DFT results

potassium thallium lead chloride KTlPb2Cl6 (R3), +3% biaxial strain in the (10-10) plane, other dimensions held by LDA -> total energy per atom referenced to zero strain 7.325 meV per atom, average in-plane stress (σxx + σyy)/2 (tensile > 0) 1.258 GPa
Ag2ZnSnS4 (Pc), -0.75% biaxial strain in the (001) plane by PBEsol (remark: without LO-TO splitting) -> highest optical phonon frequency at Γ 346 1/cm
Hf2ZrTaSe2Te6 (P1) by LAK (remark: doubtful: it includes the strain energy of another functional's geometry) -> mixing enthalpy with respect to Cm HfZrSeTe3 and Cm HfTaSeTe3 5.172 meV per atom
AcBr2I (Cmcm), +1% uniaxial strain along [010] by WC -> computed E_gap 2.74 eV
beta-Sn, +2% biaxial strain in the (110) plane, other dimensions held by GFN1-xTB (tight binding) -> frequency of the lowest Γ-point optical mode (negative values denote imaginary frequencies) -55.99 1/cm
lead cadmium telluride Pb3CdTe4 (Pmmm) by SevenNet-l3i5 (machine-learned potential) -> G_VRH 19.62 GPa, VRH-averaged elastic modulus E 50.60 GPa, highest Γ-point phonon frequency of the simulation cell 109.1 1/cm, Poisson's ratio (Voigt–Reuss–Hill average) 0.289, longitudinal sound speed in the polycrystalline material 2.941 km/s, polycrystalline transverse sound velocity 1.601 km/s
rock-salt PbSe (Fm-3m), -3.6% uniaxial strain along [111] by PBEsol -> frequency of the lowest Γ-point optical mode (negative values denote imaginary frequencies) 50.74 1/cm
Ti3NbCN3 (P4mm) by PET-MAD-S 1.6 (machine-learned potential) -> elastic stiffness coefficient c44 118.7 GPa, Poisson's ratio (Voigt–Reuss–Hill average) 0.269, longitudinal sound speed in the polycrystalline material 8.854 km/s, polycrystalline transverse sound velocity 4.974 km/s, Debye temperature ΘD from the average sound velocity 763.4 K